hybrid DFT (HSE06) predicts that Br2CdTeZn (space group Imm2, #44) has a theoretical minimum vertical gap between the valence and conduction bands of 2.29 eV.
r²SCAN, Reuss's bound at 300 K gives AlMoO4 (space group C2/m) a r2SCAN Reuss-averaged bulk modulus at 300 K of 246.1 GPa.
Eliashberg theory (on r²SCAN's linear response, with PBEsol's spin-orbit correction) predicts that CaYIr4 (space group F-43m) (spin-orbit: if heavy) has an isotropic Eliashberg Tc (r2SCAN, SOC-corrected where applicable) of 9.9 K, an anisotropic Eliashberg Tc with the r2SCAN functional (incl. SOC correction, if any) of 10.3 K, an electron-phonon coupling parameter λel-ph of 1.21, a logarithmic average phonon frequency ω_log of 10.5 meV, a linear specific heat coefficient γel (r2SCAN, incl. any SOC correction) of 29.72 mJ/(mol K²) and a clean-limit λL (r2SCAN, SOC-corrected where applicable) of 102 nm.
DFT (r2SCAN) gives LaO3Sr2 (space group P-3m1, #164) a smallest eigenvalue of the plasma frequency tensor of 0.98 eV, a middle principal plasma frequency normalised by the highest of 1, a flat-surface absorptance averaged over the solar spectrum of 59 %, a visible light transmission (VLT) at 10 nm film thickness of 88 %, a plasmonic FOM (−Re ε/Im ε) at 633 nm of 0.73 and a reflectance (633 nm) of 41 %.
hybrid DFT (HSE06) predicts that Al2N4SiZn (space group Pmn2_1, #31) has a theoretical minimum vertical gap between the valence and conduction bands of 5.36 eV, a theoretical density of 4.08 g/cc and a formation energy ΔEcp relative to the most competing phases of -5 meV/atom.
DFT (r2SCAN) predicts that Li2NiSi (space group F-43m, #216) (spin-orbit: if heavy) has a 300 K resistivity of 8-nm-wide square nanowires from r2SCAN, corrected for spin-orbit interaction where applicable of 17.1 micro-ohm cm.
r²SCAN+rVV10 with the gap of HSE06, with independent particles predicts that Ba2O3Pd (space group Immm, #71) has a film k at 193 nm of 1.03 and an index of refraction of the film at 193 nm of 2.24.
r²SCAN+rVV10 predicts that Ge2PbTe3 (space group Cmc2_1, #36) has an E_form of -0.14 eV atom⁻¹.